Computed values

We ran optB88-vdW//rev-vdW-DF2 on bond scission Al(CH₃)₂Cl* → Al(CH₃)₂* + Cl* on Al/Ni-terminated NiAl(110) bearing 2.4 coadsorbed dimethylaminopropoxide (dmap) per nm² (1.64 nm² cell, dmap: 1-dimethylamino-2-propoxide) (remark: the same calculation in rev-vdW-DF2 missed its lab check on clean surfaces' barriers; the layer has a lower arrangement that the search missed; any barrier to entering the layer is left out) and found that its energy of the transition state relative to the gas-phase reactant is -0.51 eV.
We ran r2SCAN meta-GGA on the Hf–Li complex (Hf_{Al}–Li_{Al}) in aluminium nitride (lowest-energy configuration for each charge state) (remark: not checked against measurements) and found that its relaxation volume (charge -1, Fermi level at the valence band top) is 9.6 Å³, its relaxation volume (charge -1, Fermi level at the conduction band bottom) is 2.8 Å³, its slope of the formation energy with tensile biaxial strain in the (001) plane (charge -1, Fermi level at the valence band top) is -428 meV/%, its slope of the formation energy with tensile strain under uniaxial stress along [100] (charge -1, Fermi level at the valence band top, minimum over orientations) is -165 meV/% and its slope of the formation energy with tensile strain under uniaxial stress along [100] (charge -1, Fermi level at the valence band top, maximum over orientations) is -147 meV/%.
When an O vacancy with added 2 H near the interface of Al2O3 on GaN(0001) (0.8 Å into the amorphous Al2O3 from interface 1, the Ga face, (0001), of GaN against Al2O3) is calculated with HSE06 hybrid DFT (remark: one site in one model; a metastable level; this method missed its lab check), the transition level above valence band of GaN (+1/0) is 0.63 eV.
When Sb on Se's site in free-standing monolayer 1T-SnSe2 is calculated with dielectric-dependent range-separated hybrid r2SCAN (remark: a shallow level, mostly set by the cell's size; depends on the cell's size; one charge is never the lowest (negative U); such values missed their lab check), the transition level above valence band (+1/0) is 1.62 eV, the transition level below conduction band (+1/0) is 0.74 eV and the transition level relative to the vacuum level (+1/0) is -5.43 eV.
We ran rev-vdW-DF2 on the band of the N-H stretch of weakly hydrogen-bonded NH bonded to two Si (2 modes per cell) at the reacting site before the step Ru(dmbd)(CO)3 → Ru(dmbd)(CO)2* + CO (dmbd = 2,3-dimethylbutadiene) on β-Si₃N₄(0001) with 6.0 NH₂/nm² and 6.0 NH/nm² (1.5 nm² supercell) (remark: such values missed their lab check in r2SCAN+rVV10) and found that its harmonic wavenumber (intensity-weighted mean) is 3260 cm-1.
We ran B3LYP-D4/C-PCM on aqueous AlCl2(H2O)-NH2 (before any attack on the bond shown by the dash) and found that its Al-N distance (bond to the leaving group) is 1.938 Å.
We ran PBE0-D3(BJ)/SMD//B3LYP-D4 with 12 explicit outer waters on [Hf(OH)₆]²⁻ + C₆H₅NO₂ ⇌ [Hf(C₆H₄NO₂)(OH)₅]²⁻ + H₂O in water (ligand, in any protonation state: picolinate) (remark: not checked against measurements, and ωB97M-V/SMD's mean absolute error on binding constants is 2.5 log units; a structure keeps a stray imaginary mode) and found that its log10 of the equilibrium constant at 25 °C is 4.7.
When a Ta interstitial in 2H-tungsten disulphide is calculated with HSE06 hybrid DFT (remark: a lower state may be missing; spin-orbit coupling matters here, and is left out; less sure for a partly filled d or f shell; a charge may not be stable; this method missed its lab check), the transition level below conduction band (0/-1) is 0.09 eV.
When an O atom (bonded to 2 In and 2 Zn; 2.91 Å from the defect) at an O vacancy with one H 4.4 Å away (charge -1; as H on metal; the missing O was bonded to 3 In; the metals nearest to the vacant site are In at 1.5 Å, In at 2.2 Å, Ga at 2.5 Å, In at 2.7 Å and In at 3.5 Å) in amorphous In-Ga-Zn oxide (In:Ga:Zn = 3:1:2) is calculated with LAK on r2SCAN geometries (remark: such values missed their lab check; a learned potential made the glass; it may ionize in a larger cell; metals trap two of the electrons, and in HSE06 such forms are almost never as stable as charge +1; includes a lasting rearrangement of the glass), the quadrupole coupling C_Q of ¹⁷O is -1.98 MHz.
When S on Ni's site in Ni (Fm-3m) is calculated with RPBE (remark: this method missed its lab check), the change in formation energy at a hydrostatic volume change of -1.5% is 37 meV, the change in formation energy at a hydrostatic volume change of +1.5% is -42 meV, the change in formation energy at -2% biaxial strain in the (111) plane in the most favourable orientation is 18 meV, the change in formation energy at +2% biaxial strain in the (111) plane in the most favourable orientation is -117 meV, the change in formation energy at -1% strain under uniaxial stress along [100] in the most favourable orientation is 0 meV and the change in formation energy at +1% strain under uniaxial stress along [100] in the most favourable orientation is -22 meV.
We ran r2SCAN on HSE06 geometries on Ge on the La site in hexagonal lanthanum(III) oxide (q = 0, S = 1/2, approximately C_3v symmetry) (remark: this charge is never the stable one) and found that its net spin on all the Ge atoms is 0.43 electrons, its net spin on all the La atoms is 0.07 electrons and its net spin on all the O atoms is 0.51 electrons.
When a free-standing (100) film of 6 cation layers cut from polar orthorhombic (Pca21) HfO2 (polar axis c, 1×2 cell, bare, doped with 2 Dy for Hf and 1 O vacancy per 51 Å² cell, dopants in the middle layers) is calculated with r2SCAN on r2SCAN+rVV10 geometries (remark: not checked against measurements; the doped film is only metastable; includes a rearrangement of a face), the solution energy (taking up bixbyite Dy2O3 and giving off monoclinic HfO2) is 0.718 eV per Dy and the magnitude of the change on doping in the vacuum-level step is 0.42 eV.